{"formula": "WC", "sg": "P6̄m2", "case": "WC-type phase, compressed in the [101̄0] direction under uniaxial stress conditions", "xc": "DFT (r2SCAN)", "lateral strain in the [1̄21̄0] direction at 0.8% axial compression [%]": 0.2, "lateral strain in the [1̄21̄0] direction at 2% axial compression [%]": 0.6, "lateral strain in the [1̄21̄0] direction at 4% axial compression [%]": 1.4, "lateral strain in the [1̄21̄0] direction at 6% axial compression [%]": 2.2, "lateral strain in the [1̄21̄0] direction at 8% axial compression [%]": 3.2, "lateral strain in the [1̄21̄0] direction at 10% axial compression [%]": 4.3}
{"formula": "CdTe", "sg": "F-43m", "case": "in compression along [100], other stresses relaxed", "xc": "DFT (r2SCAN)", "remark": "past the first instability in r2SCAN", "lateral strain normal to both the load axis and [010] at 30% axial compression [%]": 12.8}
{"formula": "InAs", "sg": "F4̄3m", "case": "relaxed [100] tensile loading at a fixed hydrostatic pressure of 8 GPa, with the pressurized crystal as the stress and strain reference", "xc": "DFT (r2SCAN)", "transverse strain along [010] at 15% tensile strain [%]": -5.3, "transverse strain along [010] at 17.5% tensile strain [%]": -6.1}
{"formula": "Cu", "sg": "Fm3̄m", "case": "ordered alloy formed by replacing 1 out of every 16 Cu atoms with Y, Cu₁₅Y (neutral, Im-3m), loaded in tension along [110] with the transverse and shear stresses relaxed", "xc": "DFT (r2SCAN)", "lateral strain normal to both the tensile axis and [001] at 1% elongation [%]": 0.1, "lateral strain normal to both the tensile axis and [001] at 2.5% elongation [%]": 0.4, "lateral strain normal to both the tensile axis and [001] at 3.8% elongation [%]": 0.7, "lateral strain normal to both the tensile axis and [001] at 4.4% elongation [%]": 0.8, "lateral strain normal to both the tensile axis and [001] at 5% elongation [%]": 1.0, "lateral strain normal to both the tensile axis and [001] at 5.8% elongation [%]": 1.2}
{"formula": "AlCo", "sg": "Pm3̄m", "case": "under [221] uniaxial tensile stress", "xc": "DFT (r2SCAN)", "remark": "run without spin, though a magnetic state lies lower at the highest stress; past the first instability in r2SCAN", "transverse strain along [11̄0] at 17.5% tensile strain [%]": -1.8, "transverse strain along [11̄0] at 20% tensile strain [%]": -2.3, "transverse strain along [11̄0] at 22.5% tensile strain [%]": -2.4, "transverse strain along [11̄0] at 25% tensile strain [%]": -2.6, "transverse strain along [11̄0] at 27.5% tensile strain [%]": -2.8, "transverse strain along [11̄0] at 30% tensile strain [%]": -3.0}
{"formula": "AlAs", "sg": "F4̄3m", "case": "relaxed [111] tensile loading at a fixed hydrostatic pressure of −2 GPa, stress and strain measured from equilibrium at that pressure", "xc": "DFT (r2SCAN)", "lateral strain normal to both the tensile axis and [11̄0] at 1% elongation [%]": -0.2, "lateral strain normal to both the tensile axis and [11̄0] at 2.5% elongation [%]": -0.4, "lateral strain normal to both the tensile axis and [11̄0] at 5% elongation [%]": -0.7, "lateral strain normal to both the tensile axis and [11̄0] at 7.5% elongation [%]": -1.0, "lateral strain normal to both the tensile axis and [11̄0] at 10% elongation [%]": -1.2, "lateral strain normal to both the tensile axis and [11̄0] at 12.5% elongation [%]": -1.3}
{"formula": "GeTe", "sg": "R3m", "case": "polar rhombohedral structure, uniaxial tension along [101̄1], other stresses relaxed", "xc": "DFT (r2SCAN)", "transverse strain along [1̄21̄0] at 1% tensile strain [%]": -0.3, "transverse strain along [1̄21̄0] at 2.5% tensile strain [%]": -0.8, "transverse strain along [1̄21̄0] at 5% tensile strain [%]": -1.7, "transverse strain along [1̄21̄0] at 7.5% tensile strain [%]": -2.6, "transverse strain along [1̄21̄0] at 10% tensile strain [%]": -3.4, "transverse strain along [1̄21̄0] at 12.5% tensile strain [%]": -4.0}
{"formula": "Ge", "sg": "Fd3̄m", "case": "ordered alloy formed by replacing 1 out of every 16 Ge atoms with Mg, F4̄3m Ge₁₅Mg cell, zero net charge, [111] tensile loading, transverse and shear stresses relaxed", "xc": "DFT (r2SCAN)", "transverse strain along [11̄0] at 15% tensile strain [%]": -2.6, "transverse strain along [11̄0] at 17.5% tensile strain [%]": -2.8, "transverse strain along [11̄0] at 20% tensile strain [%]": -3.0}
{"formula": "BN", "sg": "P63mc", "case": "wurtzite structure, in tension along [0001], other stresses relaxed", "xc": "DFT (r2SCAN)", "lateral strain normal to both the tensile axis and [21̄1̄0] at 12.5% elongation [%]": -0.9}
{"formula": "Al₃Ta", "sg": "I4/mmm", "case": "D022 lattice held at a constant hydrostatic tension of 2 GPa and strained in tension along [100], other stresses relaxed, stress and strain counted from the hydrostatically loaded state", "xc": "DFT (r2SCAN)", "lateral strain normal to both the tensile axis and [010] at 1% elongation [%]": -0.1, "lateral strain normal to both the tensile axis and [010] at 2.5% elongation [%]": -0.3, "lateral strain normal to both the tensile axis and [010] at 5% elongation [%]": -0.4, "lateral strain normal to both the tensile axis and [010] at 7.5% elongation [%]": -0.5, "lateral strain normal to both the tensile axis and [010] at 10% elongation [%]": -0.5, "lateral strain normal to both the tensile axis and [010] at 12.5% elongation [%]": -0.3}
{"formula": "ZrN", "sg": "Fm3̄m", "case": "under [211] uniaxial tensile stress", "xc": "DFT (r2SCAN)", "lateral strain normal to both the tensile axis and [011̄] at 1% elongation [%]": -0.3, "lateral strain normal to both the tensile axis and [011̄] at 2.5% elongation [%]": -0.8, "lateral strain normal to both the tensile axis and [011̄] at 5% elongation [%]": -1.5, "lateral strain normal to both the tensile axis and [011̄] at 7.5% elongation [%]": -2.1, "lateral strain normal to both the tensile axis and [011̄] at 10% elongation [%]": -2.7, "lateral strain normal to both the tensile axis and [011̄] at 12.5% elongation [%]": -3.3}
{"formula": "Mo", "sg": "Im3̄m", "case": "ordered alloy formed by replacing 1 out of every 16 Mo atoms with Sn, neutral Mo₁₅Sn supercell, space group Pm-3m, uniaxial tension along [100], transverse stresses relaxed", "xc": "DFT (r2SCAN)", "lateral strain normal to both the tensile axis and [010] at 1% elongation [%]": -0.3, "lateral strain normal to both the tensile axis and [010] at 2.5% elongation [%]": -0.7, "lateral strain normal to both the tensile axis and [010] at 5% elongation [%]": -1.4, "lateral strain normal to both the tensile axis and [010] at 7.5% elongation [%]": -2.1, "lateral strain normal to both the tensile axis and [010] at 10% elongation [%]": -2.8, "lateral strain normal to both the tensile axis and [010] at 12.5% elongation [%]": -3.7}
{"formula": "Si", "sg": "P63/mmc", "case": "hexagonal-diamond structure, in tension along [10-10], other stresses relaxed", "xc": "DFT (r2SCAN)", "transverse strain along [1̄21̄0] at 1% tensile strain [%]": -0.2, "transverse strain along [1̄21̄0] at 2.5% tensile strain [%]": -0.6, "transverse strain along [1̄21̄0] at 5% tensile strain [%]": -1.0, "transverse strain along [1̄21̄0] at 7.5% tensile strain [%]": -1.5, "transverse strain along [1̄21̄0] at 10% tensile strain [%]": -1.8, "transverse strain along [1̄21̄0] at 12.5% tensile strain [%]": -2.2}
{"formula": "TiN", "sg": "Fm3̄m", "case": "ordered alloy formed by replacing 1 out of every 8 Ti atoms with Sc, neutral Ti7ScN8 cell of symmetry Fm-3m, in tension along [100], other stresses relaxed", "xc": "DFT (r2SCAN)", "lateral strain normal to both the tensile axis and [010] at 1% elongation [%]": -0.2, "lateral strain normal to both the tensile axis and [010] at 2.5% elongation [%]": -0.4, "lateral strain normal to both the tensile axis and [010] at 5% elongation [%]": -0.8, "lateral strain normal to both the tensile axis and [010] at 7.5% elongation [%]": -1.2, "lateral strain normal to both the tensile axis and [010] at 10% elongation [%]": -1.5, "lateral strain normal to both the tensile axis and [010] at 12.5% elongation [%]": -1.8}
{"formula": "AlN", "sg": "P6₃mc", "case": "ordered alloy formed by replacing 1 out of every 8 N atoms with Bi, wurtzite, charge-neutral Al₈N₇Bi supercell, space group P3m1, uniaxial tension along [0001], other stress components relaxed", "xc": "DFT (r2SCAN)", "lateral strain normal to both the tensile axis and [21̄1̄0] at 1% elongation [%]": -0.2, "lateral strain normal to both the tensile axis and [21̄1̄0] at 2.5% elongation [%]": -0.5, "lateral strain normal to both the tensile axis and [21̄1̄0] at 5% elongation [%]": -0.9, "lateral strain normal to both the tensile axis and [21̄1̄0] at 7.5% elongation [%]": -1.2, "lateral strain normal to both the tensile axis and [21̄1̄0] at 8.8% elongation [%]": -1.4, "lateral strain normal to both the tensile axis and [21̄1̄0] at 9.4% elongation [%]": -1.5}
{"formula": "Ru", "sg": "P6₃/mmc", "case": "ordered alloy formed by replacing 1 out of every 16 Ru atoms with In, P6̄m2 Ru₁₅In cell, zero net charge, [0001] tensile loading, transverse and shear stresses relaxed", "xc": "DFT (r2SCAN)", "remark": "run without spin, though a magnetic state lies lower at the highest stress", "transverse strain along [21̄1̄0] at 15% tensile strain [%]": -2.8, "transverse strain along [21̄1̄0] at 17.5% tensile strain [%]": -3.2}